According to ωB97X-D3(BJ), the gas-phase abstraction Ir(acac)(cod) + H → Ir(cyclo[CH2CH2CHCHCH2CHCHCH])(acac) + H2 (acac: acetylacetonate, cod: 1,5-cyclooctadiene) has an entropy of activation at 298 K with respect to the free reactants (doublet channel, 1 bar standard state) of -90.8 J/(mol K) and a zero-point energy of the doublet transition state relative to the separated reactants of -6.7 kJ/mol. At the scalar-relativistic ωB97M-V level, an isolated pair of neutral O and K atoms (lowest electronic state found, relative to the separate atoms) (remark: not checked against measurements) shows a pair interaction energy at an interatomic distance of 0.8 Å of 74.53 eV, a pair interaction energy at an interatomic distance of 0.9 Å of 42.67 eV, a pair interaction energy at an interatomic distance of 1 Å of 24.98 eV, a pair interaction energy at an interatomic distance of 1.1 Å of 15.00 eV, a pair interaction energy at an interatomic distance of 1.2 Å of 9.183 eV and a pair interaction energy at an interatomic distance of 1.3 Å of 5.542 eV. At the r2SCAN with HSE06 band edges + a polaron self-interaction correction level, substitutional Ga on the Ge site in quartz-type GeO2 (in the growth that favours it most, with chemical potentials relative to the elements of -3.61 eV for Ga and -3.08 eV for Ge) (remark: not checked against measurements) shows a charge-state 0 formation energy (E_F at the VB maximum) of 2.20 eV. At the RPBE//rev-vdW-DF2 level, atomic H adsorbed on Al/Ni-terminated NiAl(110) precovered with 6.4 CN per nm² (0.94 nm² cell) (remark: the same calculation in rev-vdW-DF2 missed its lab check on clean surfaces) shows a formation energy with H2(g) as the reference state of 0.15 eV and a ΔE_ads relative to the clean surface (positive = weaker adsorption) of 0.33 eV. At the r2SCAN+rVV10 level, the reaction Ga(CH3COO)2* + F* → Ga vacancy + GaF(CH3COO)2(g) at a top Ga atom (originally bonded to 3 F and 2 O) on fluorinated β-phase Ga2O3(010) with 11.6 F per square nanometre (1.37 nm² cell) (remark: not checked against measurements; a state may be metastable; the surface is metastable, as it has a lower form) shows a desorption energy of the etching product of 6.07 eV. According to HSE06 hybrid DFT, V_O–F complex near the a-HfO2/a-In3GaZn2O8 interface (6.4 Å into the amorphous In3GaZn2O8 from interface 1) (remark: one site in one model; a lower structure may be missing; not checked against measurements) has a ΔE_pass relative to F2 molecules, E_F at mid-gap of a-In3GaZn2O8 (negative = exothermic) of -2.40 eV and a defect passivation energy using HF precursor, 1/2 H2 released, mid-gap Fermi level of amorphous In3GaZn2O8 (negative = energy released) of 0.51 eV. According to ωB97M-V//ωB97X-D3(BJ), ion-pair production in the gas phase (e + SiF2Cl2 → SiF2Cl⁺ + Cl⁻ + e) (remark: not checked against measurements) has a thermodynamic energy threshold E_thr at 0 K of 9.85 eV. According to r2SCAN meta-GGA, an O atom (bonded to 4 Zn; 2.80 Å from the defect) at interstitial H (charge -1; as H on metal; nearest metals Zn at 1.6 Å, Zn at 1.8 Å, Zn at 1.9 Å, Zn at 3.3 Å and Zn at 3.4 Å) in amorphous oxide of Ga and Zn in the atomic ratio 1:5 (remark: such values missed their lab check; a learned potential made the glass; usually not the lowest form at this charge) has a C_Q (e²qQ/h) of ¹⁷O of 4.15 MHz and an asymmetry η_Q of the quadrupole coupling tensor of 0.48. At the rev-vdW-DF2 level, subsurface interstitial O under the Al/Ir-terminated IrAl(110) surface (2.0 O atoms/nm², most stable site up to 2.15 Å deep) shows a frequency ν of the softest of the three localized O modes with the host held fixed of 434 cm^-1, a ν_mid(O) (middle of 3 modes, fixed host) of 559 cm^-1 and a highest of the three vibrational frequencies of O (host atoms fixed) of 586 cm^-1. According to rev-vdW-DF2//r2SCAN+rVV10, bis(dimethylamino)dimethylsilane adsorbed on AlN(0001) with 3/4 ML NH2 and 1/4 ML NH3 on the top-layer Al atoms (1.00 nm² cell) (remark: not checked against measurements; the polar slab has an unscreened field) has an energy change on adsorption of the intact molecule (negative if bound) of -0.52 eV. According to ωB97M-V with measured sublimation enthalpies and rev-vdW-DF2's formation energy of the solid, the reaction Co(EtCp)2(g) + 2 Al(CH3)2Cl(g) + 11/2 H2(g) → CoAl(s) + Al(CH3)Cl2(g) + 7 C2H4(g) + 2 CH3(g) + CH4(g) (remark: this method missed its lab check) has a ΔH_298K for the reaction of 3.42 eV. According to r2SCAN+rVV10, the reaction Si-O + H2 → Si-H + H-O of one molecule with one Si-O bond in H-free amorphous silicon oxycarbide with 9 at.% C (Si42C10O64 model) (at one 1.67 Å bond picked for a low transition state, with the attacked Si bonded to 4 O, and the leaving O to 2 Si at an angle of 158° to the bond) (remark: the glass is a bond-switching model) has a ZPE correction to the energy of the unreacted molecule next to the bond (relative to the free gas and bare glass) of 0.03 eV, a zero-point correction to E_TS, with the free gas and the empty glass as reference of 0.12 eV and a ZPVE contribution to the reaction energy ΔE_r (w.r.t. the gas-phase reactant and guest-free glass) of 0.26 eV. At the HSE06-D3//r2SCAN+rVV10 level, acetylacetone (enol) adsorbed on bare rutile TiO2(110) (coverage 0.87 per nm², reacted: split into C5H7O2 (on Ti) and H (on O), 1 O-H bond opened) (remark: depends on the slab's thickness; other products may be lower) shows a reactive adsorption energy E_ads vs. gas-phase adsorbate (more negative = stronger binding) of -2.35 eV. At the r2SCAN meta-GGA level, the complex formed by the Si vacancy and substitutional Ga on the Si site in 4H-SiC (in the lowest form on its migration path) (remark: a rival form or path lies close; the pair may not be bound; not checked against measurements) shows a defect relaxation volume in charge state -1 at E_F = E_VBM of -4.6 Å^3 and a relaxation volume for q = -1, E_F at the CBM of -5.0 Å^3. At the transition-state theory on optB88-vdW//r2SCAN+rVV10 level, bis(2,4-dimethylpentadienyl)ruthenium adsorbed on methylated a-SiO2 slab modeling SiOCH, bearing 2.8 Si-CH3 groups and 1.4 OH groups per nm² (1.45 nm² cell, gas at 10 Pa) (remark: not checked against measurements; one patch of a glass that a learned potential made; the slab may have a lower form) shows a log10 of the equilibrium fractional coverage of the molecular (non-dissociated) precursor state at 250 °C, ignoring its reactions of -4.1. According to r2SCAN+rVV10, H2O adsorbed on a full inhibitor layer of (dimethylamino)trimethylsilane (bound by SiMe3(NMe2) + H* → SiC3H9* + C2H7N; 3.0 per nm²) on hydroxylated monoclinic ZrO2(-111) with 4.5 bridging OH nm⁻² (1.33 nm² cell) has a shortest O–Zr distance between the molecule and the surface (O in the molecule, Zr in the surface) of 2.31 angstrom, a shortest H–O distance between the molecule and the surface (H in the molecule, O in the surface) of 1.68 angstrom, a maximum O-H bond strain in the molecule on adsorption of 4 % and a Bader charge of the adsorbate of 0.00 e. According to DFT (PBEsol), polar orthorhombic (Pca21) Hf0.5Zr0.5O2 with Gd on 12.5% of the cation sites and Ta on 12.5% of the cation sites (stress-free, one quasi-random Hf12Zr12Gd4Ta4O64 cell, single domain, axis 1 the long one and 3 along the polarization as counted from fluorite) (remark: not checked against measurements) has an e33 piezoelectric coefficient of -1.70 C/m², an e31 piezoelectric coefficient of -1.88 C/m², an e32 piezoelectric coefficient of -1.67 C/m², an e15 piezoelectric coefficient of -0.28 C/m² and an e24 piezoelectric coefficient of 0.78 C/m². At the r2SCAN+rVV10 level, the etch step *MoCl + *Cl → MoCl2(g) (the Mo is an adatom, and takes Cl from the terrace) on Mo(110) with its terrace covered by 3.6 Cl per nm² (1.12 nm² cell) shows a ΔZPE‡ of -0.02 eV. According to r2SCAN on HSE06 geometries, substitutional O on the N site in β-Si3N4 (charge -2, spin 1/2, on the N site with 3 Si at a mean 1.74 Å, about C1 symmetry, nucleus: Si with 3 N at 1.80 to 1.84 Å, 2.72 Å from the atom with the most spin) (remark: this charge is never the stable one; the isotropic part lacks core polarization) has a ²⁹Si isotropic hyperfine coupling constant of 132 MHz and an anisotropic HF interaction constant b for ²⁹Si (defined by A∥ = a + 2b) of -17.0 MHz. At the PBEsol + Kubo-Greenwood level, random substitution of tungsten by silicon in W2N (I41/amd, no. 141) (6.2 per 100 lattice sites, or 9% of the W sites, atoms at rest, averaged over directions) (remark: not checked against measurements; many defects may have changed form on relaxing) shows a residual electrical resistivity of 113 uOhm cm and a residual electrical resistivity normalized by defect concentration of 18 μΩ cm per % of sites. According to ωB97X-D3(BJ), gaseous InH2Cl⁺ (doublet, cation of: chlorodihydridoindium) has a ZPVE of 0.252 eV. At the HSE06 hybrid DFT level, the complex formed by the Si vacancy and the O vacancy in sinoite (Si2N2O) (charge 0, spin 1, about C1 symmetry, nucleus: O with 2 Si at 1.61 to 1.64 Å, 5.21 Å from the atom with the most spin) (remark: the ground state is unsure) shows an isotropic hyperfine interaction with the oxygen-17 nucleus of -2.17 MHz, an anisotropic ¹⁷O hyperfine coupling constant b (A∥ = a + 2b) of -1.14 MHz, a ¹⁷O quadrupole coupling constant of -5.34 MHz, an asymmetry of the EFG tensor of 0.08, a net spin within the atom's Voronoi cell of 0.011 electrons and a l = 0 projected spin population in the atom's PAW sphere of 0.001 electrons. At the PBE0-D3(BJ) level, the gas-phase reaction Al(C2H5)F2 → AlHF2 + C2H4 shows an imaginary frequency of the transition state (magnitude) of 700 cm^-1, a length of the breaking C-H bond in the transition state of 1.725 angstrom, a length of the breaking Al-C bond in the transition state of 2.086 angstrom and a d_TS(Al-H), forming bond of 1.662 angstrom. According to DFT (PBEsol), Ruddlesden-Popper Sr3Ti2O7 with 1 La for Sr and 1 Sc for Ti in 2 formula units (lowest arrangement found, stress-free, space group P1, the ideal Ruddlesden-Popper cell's axes a ≤ b) (remark: the same calculation in r2SCAN+rVV10 missed its lab check; the cell is polar, so this may be a frozen ferroelectric's response) has a soft-mode frequency ω_s in the a direction of 91 cm^-1, a frequency of the soft mode polarized along b of 118 cm^-1, a soft-mode frequency (E ∥ c) of 191 cm^-1, a fraction of the a-axis ionic permittivity due to the soft mode of 0.24, a proportion of the ionic dielectric response along b arising from the soft phonon of 0.19 and a ratio of the soft-mode dielectric strength to the ionic permittivity along c of 0.17.